Simulation summary

formula; space group; case; method; result
AgAu₃I₄In₄N₄; C2; -; PBE; energy of formation 0.20 eV per atom
NbO₄Y; P2₁; neutral Liᵢ defect, 24-atom cell; r2SCAN; "net spin moment of the cell 1 μB; largest spin moment on one atom 0.422 μB"